Computed values

| Crystal | Symmetry | System | Method | Remark | Result |
|---|---|---|---|---|---|
| In-Ga-O in the amorphous phase (In:Ga at. ratio 1:1) | - | O atom (bonded to 2 In and 1 Ga; 3.07 Å from the defect) at interstitial H (charge +1; as a hydroxyl; nearest metals Ga at 2.4 Å, In at 2.6 Å, In at 2.6 Å, In at 2.7 Å and In at 2.9 Å) | HSE06 on r²SCAN geometries | such values missed their lab check; a learned potential made the glass | quadrupole coupling C_Q of ¹⁷O 5.94 MHz |
| monolayer MoSe2 with an adsorbed Sn_5 cluster | - | lowest-energy flat-lying configuration | r²SCAN+rVV10 | - | shortest Sn-Sn distance within the cluster 2.87 Å; shortest distance to a surface Se atom 2.91 Å; net Bader charge on the cluster 0.49 e; net Hirshfeld spin moment on the cluster 0.0 μB; adhesion energy against the free cluster frozen in this shape (positive if bound) 1.27 eV |
| 6-cation-layer unsupported (101) slab of anatase TiO2 (space group I41/amd) | - | dopants in the surface cation layer: 1 Ge for Ti in a bare 2×1 cell of 39 Å² | one-shot HSE06 on r²SCAN+rVV10 orbitals and geometries | the same calculation in r2SCAN+rVV10 missed its lab check | segregation energy from the film's middle (negative if favorable) 0.054 eV per Ge |
| vacancy-compensated Zn-doped Hf0.5Zr0.5O2 (monoclinic, P21/c) with 3.12% Zn on cation sites and 1.56% vacancies on O sites | - | +2% biaxial strain relative to the polar phase's (111) plane, lowest-energy orientation for this phase, one Zr16Hf15ZnO63 SQS cell | r²SCAN+rVV10 | - | density 8.053 g/cm³; effective polar phonon frequency 336 cm-1 |
| Ru | No. 194 | ordered substitutional alloy with Ag occupying 1/16 of the Ru sites, modeled as electrically neutral Ru15Ag in a P-6m2 cell | r2SCAN meta-GGA | - | mean lattice constant a (of the host's cell) 2.714 Å; mean lattice constant c (of the host's cell) 4.290 Å |
| one Ti atom on free-standing pristine monolayer 1T-PtS2 | - | at the transition state for passing through | r²SCAN+rVV10 | - | distance from the sheet's mid-plane 1.08 Å; Hirshfeld moment of Ti 0.00 μB |
| (CH3)3CNH2 adsorbate on Rh(111) predosed with 1.3 hfac per square nanometre | - | 1.57 nm² cell, hfac: hexafluoroacetylacetonate | r²SCAN+rVV10//rev-vdW-DF2 | the same calculation in rev-vdW-DF2 missed its lab check on clean surfaces; the slab's lower magnetic state isn't used | adsorption energy (negative if bound) -2.12 eV |
| monoclinic P21/c phase of HfO2 with 3.12% of the O atoms removed for charge compensation and 12.5% of the cations replaced by Y, layer by layer, in adjacent cation planes normal to the b axis of the ferroelectric phase | - | fully relaxed Hf28Y4O62 supercell | r2SCAN meta-GGA | - | shortest edge of the pseudocubic cell 5.166 Å; middle edge of the pseudocubic cell 5.207 Å; longest edge of the pseudocubic cell 5.307 Å |
| transition state for F diffusion into Ni/Si-terminated NiSi(111) | - | axis setting b < a < c, 1.3 F atoms nm⁻², between the preferred surface site and the preferred site 0 to 2.15 Å below the surface | rev-vdW-DF2 | a whole plane shifted sideways, so it may depend on the slab's size; the saddle leads to a state with a displaced host atom | vibrational frequency of F in the fixed host (lower of two modes across the path) 144 cm⁻¹; vibrational frequency of F in the fixed host (higher of two modes across the path) 251 cm⁻¹ |
| amorphous indium gallium zinc oxide with an atomic ratio of In:Ga:Zn = 2:3:1 | - | Ga atom (bonded to 4 O; 3.67 Å from the defect) at an O vacancy (charge +2; the missing O was bonded to 2 In and 2 Ga; nearest metals Ga at 2.4 Å, In at 2.5 Å, Ga at 2.6 Å, In at 2.9 Å and In at 3.6 Å) | r2SCAN meta-GGA | such values missed their lab check; a learned potential made the glass | quadrupole coupling C_Q of ⁷¹Ga 15.3 MHz; field-gradient asymmetry η 0.21 |
| Ni2Al3 | No. 164 | freestanding 0.8-nm-thick (11-20)-oriented thin film, at 300 K, for charge transport in the [1-100] direction in a slab of 4 atomic planes | PBEsol on rescaled r²SCAN geometries | not checked against measurements | ballistic conductance per width 7.16 G₀/nm; ballistic conductance per cross-sectional area 0.693 ×10¹⁵ S/m²; ratio to the bulk's ballistic conductance per area 1.15; ratio to the bulk's conductivity (at the same constant relaxation time) 0.766 |
| interstitial oxygen close to the interface of o-Hf0.5Zr0.5O2(100) with amorphous SiO2 | - | on the a-SiO2 side, 1.0 Å from interface 2, bonds: 1 O at charge +2, 1 Hf and 1 Si at charge -2 | TASK | one site in one model; includes a wider rearrangement of the stack; the defect moves or rebonds away from this site; its depth differs with its charge; the same calculation in HSE06 missed its lab check | effective correlation energy U (charge +1) -0.54 eV; effective correlation energy U (charge 0) 0.39 eV; effective correlation energy U (charge -1) -1.96 eV |